{"formula": "SrRuGa₃", "sg": "C2/m", "xc": "r2SCAN", "mean atoms-in-molecules (AIM) basin volume for Sr [Å^3]": 19.3, "mean atoms-in-molecules (AIM) basin volume for Ru [Å^3]": 21.5, "mean atoms-in-molecules (AIM) basin volume for Ga [Å^3]": 20.1}
{"formula": "double perovskite BaYMn₂O₆", "sg": "C2/m", "xc": "r2SCAN+U", "mean atoms-in-molecules (AIM) basin volume for Ba [Å^3]": 20.1, "mean atoms-in-molecules (AIM) basin volume for Y [Å^3]": 12.4, "mean atoms-in-molecules (AIM) basin volume for Mn [Å^3]": 7.1, "mean atoms-in-molecules (AIM) basin volume for O [Å^3]": 11.6}
{"formula": "Ba₂H₃At", "sg": "P3̄m1", "xc": "r2SCAN", "mean atoms-in-molecules (AIM) basin volume for Ba [Å^3]": 27.5, "mean atoms-in-molecules (AIM) basin volume for H [Å^3]": 13.0, "mean atoms-in-molecules (AIM) basin volume for At [Å^3]": 53.2}
{"formula": "BaTiO₃ (barium titanate)", "sg": "P3̄m1", "xc": "r2SCAN", "mean atoms-in-molecules (AIM) basin volume for Ba [Å^3]": 21.4, "mean atoms-in-molecules (AIM) basin volume for Ti [Å^3]": 6.9, "mean atoms-in-molecules (AIM) basin volume for O [Å^3]": 12.8}
{"formula": "MgTaNi₁₄", "sg": "P4/mmm", "xc": "r2SCAN", "mean atoms-in-molecules (AIM) basin volume for Mg [Å^3]": 4.7, "mean atoms-in-molecules (AIM) basin volume for Ta [Å^3]": 12.4, "mean atoms-in-molecules (AIM) basin volume for Ni [Å^3]": 11.6}
{"formula": "CaLaMgGa", "sg": "F4̄3m", "xc": "r2SCAN", "mean atoms-in-molecules (AIM) basin volume for Ca [Å^3]": 15.9, "mean atoms-in-molecules (AIM) basin volume for La [Å^3]": 29.2, "mean atoms-in-molecules (AIM) basin volume for Mg [Å^3]": 26.9, "mean atoms-in-molecules (AIM) basin volume for Ga [Å^3]": 39.3}
{"formula": "orthorhombic ZnSiN2", "sg": "Pna21", "xc": "r2SCAN", "mean atoms-in-molecules (AIM) basin volume for Zn [Å^3]": 10.1, "mean atoms-in-molecules (AIM) basin volume for Si [Å^3]": 3.2, "mean atoms-in-molecules (AIM) basin volume for N [Å^3]": 13.9}
{"formula": "C₂₃H₁₃Cl₂NO", "sg": "P1̄", "xc": "r2SCAN+rVV10", "mean atoms-in-molecules (AIM) basin volume for C [Å^3]": 10.1, "mean atoms-in-molecules (AIM) basin volume for H [Å^3]": 6.1, "mean atoms-in-molecules (AIM) basin volume for O [Å^3]": 17.7, "mean atoms-in-molecules (AIM) basin volume for N [Å^3]": 13.8, "mean atoms-in-molecules (AIM) basin volume for Cl [Å^3]": 29.3}
{"formula": "CsRb₂PdF₆", "sg": "P2₁/c", "xc": "r2SCAN", "mean atoms-in-molecules (AIM) basin volume for Cs [Å^3]": 35.2, "mean atoms-in-molecules (AIM) basin volume for Rb [Å^3]": 27.0, "mean atoms-in-molecules (AIM) basin volume for Pd [Å^3]": 12.5, "mean atoms-in-molecules (AIM) basin volume for F [Å^3]": 16.9}
{"formula": "La4SnPS2", "sg": "P2/m", "xc": "r2SCAN+rVV10", "mean atoms-in-molecules (AIM) basin volume for La [Å^3]": 23.4, "mean atoms-in-molecules (AIM) basin volume for Sn [Å^3]": 40.1, "mean atoms-in-molecules (AIM) basin volume for P [Å^3]": 33.5, "mean atoms-in-molecules (AIM) basin volume for S [Å^3]": 30.3}
{"formula": "BaBO₂(OH)", "sg": "P2₁/c", "xc": "r2SCAN", "mean atoms-in-molecules (AIM) basin volume for Ba [Å^3]": 25.5, "mean atoms-in-molecules (AIM) basin volume for H [Å^3]": 1.5, "mean atoms-in-molecules (AIM) basin volume for B [Å^3]": 1.8, "mean atoms-in-molecules (AIM) basin volume for O [Å^3]": 17.8}
{"formula": "Y₃InO", "sg": "P6₃/mmc", "xc": "r2SCAN", "mean atoms-in-molecules (AIM) basin volume for Y [Å^3]": 18.6, "mean atoms-in-molecules (AIM) basin volume for In [Å^3]": 43.1, "mean atoms-in-molecules (AIM) basin volume for O [Å^3]": 12.7}
{"formula": "KH₃Cl₄", "sg": "R3̄c", "xc": "r2SCAN", "mean atoms-in-molecules (AIM) basin volume for K [Å^3]": 22.3, "mean atoms-in-molecules (AIM) basin volume for H [Å^3]": 3.3, "mean atoms-in-molecules (AIM) basin volume for Cl [Å^3]": 34.5}
{"formula": "TlMnAlF₆", "sg": "Imma", "xc": "r2SCAN+U", "mean atoms-in-molecules (AIM) basin volume for Tl [Å^3]": 32.8, "mean atoms-in-molecules (AIM) basin volume for Mn [Å^3]": 9.9, "mean atoms-in-molecules (AIM) basin volume for Al [Å^3]": 3.0, "mean atoms-in-molecules (AIM) basin volume for F [Å^3]": 14.3}
{"formula": "Cs2Rb5Au3O2", "sg": "I4/mmm", "xc": "r2SCAN", "mean atoms-in-molecules (AIM) basin volume for Cs [Å^3]": 42.1, "mean atoms-in-molecules (AIM) basin volume for Rb [Å^3]": 28.8, "mean atoms-in-molecules (AIM) basin volume for Au [Å^3]": 53.1, "mean atoms-in-molecules (AIM) basin volume for O [Å^3]": 20.3}
{"formula": "Ba₄Bi₂O₉", "sg": "P1̄", "xc": "r2SCAN", "mean atoms-in-molecules (AIM) basin volume for Ba [Å^3]": 24.3, "mean atoms-in-molecules (AIM) basin volume for Bi [Å^3]": 13.0, "mean atoms-in-molecules (AIM) basin volume for O [Å^3]": 15.5}
{"formula": "Ba2In3Sn", "sg": "Cm", "xc": "r2SCAN", "mean atoms-in-molecules (AIM) basin volume for Ba [Å^3]": 30.4, "mean atoms-in-molecules (AIM) basin volume for In [Å^3]": 33.4, "mean atoms-in-molecules (AIM) basin volume for Sn [Å^3]": 38.9}
{"formula": "TiCoNiGe", "sg": "I4̄m2", "xc": "r2SCAN", "mean atoms-in-molecules (AIM) basin volume for Ti [Å^3]": 9.2, "mean atoms-in-molecules (AIM) basin volume for Co [Å^3]": 12.6, "mean atoms-in-molecules (AIM) basin volume for Ni [Å^3]": 12.5, "mean atoms-in-molecules (AIM) basin volume for Ge [Å^3]": 15.0}
{"formula": "FePd7Cu4", "sg": "P-3m1", "xc": "r2SCAN", "mean atoms-in-molecules (AIM) basin volume for Fe [Å^3]": 10.2, "mean atoms-in-molecules (AIM) basin volume for Pd [Å^3]": 15.7, "mean atoms-in-molecules (AIM) basin volume for Cu [Å^3]": 11.1}
{"formula": "Sr3PdAg2", "sg": "Pnma", "xc": "r2SCAN", "mean atoms-in-molecules (AIM) basin volume for Sr [Å^3]": 23.4, "mean atoms-in-molecules (AIM) basin volume for Pd [Å^3]": 31.7, "mean atoms-in-molecules (AIM) basin volume for Ag [Å^3]": 41.9}
{"formula": "Sr₂Ca₃Mg₄", "sg": "P3̄m1", "xc": "r2SCAN", "mean atoms-in-molecules (AIM) basin volume for Sr [Å^3]": 25.6, "mean atoms-in-molecules (AIM) basin volume for Ca [Å^3]": 20.8, "mean atoms-in-molecules (AIM) basin volume for Mg [Å^3]": 51.2}
{"formula": "K₂Co₂Cl₇", "sg": "P2₁", "xc": "r2SCAN+U+rVV10", "mean atoms-in-molecules (AIM) basin volume for K [Å^3]": 21.0, "mean atoms-in-molecules (AIM) basin volume for Co [Å^3]": 12.3, "mean atoms-in-molecules (AIM) basin volume for Cl [Å^3]": 32.5}
{"formula": "L12 Ni₃Cu", "xc": "r2SCAN", "mean atoms-in-molecules (AIM) basin volume for Ni [Å^3]": 10.8, "mean atoms-in-molecules (AIM) basin volume for Cu [Å^3]": 10.5}
{"formula": "KLiCN₂", "sg": "P2/c", "xc": "r2SCAN", "mean atoms-in-molecules (AIM) basin volume for K [Å^3]": 20.1, "mean atoms-in-molecules (AIM) basin volume for Li [Å^3]": 3.3, "mean atoms-in-molecules (AIM) basin volume for C [Å^3]": 6.3, "mean atoms-in-molecules (AIM) basin volume for N [Å^3]": 19.5}